Computed values

Compound & System & Method & Bond length from Co to the ligand's phenolic O [Å] & Bond length from Co to hydroxide [Å] & Bond length from Co to water [Å] \\
\hline
[Co(C6H4O2)(OH)(H2O)]⁻(aq) & distorted tetrahedral, quartet, ligand bound by 2 phenolic O; ligand, in any protonation state: catecholate & B3LYP-D4/C-PCM with no outer waters & 1.983 & 1.909 & 2.115 \\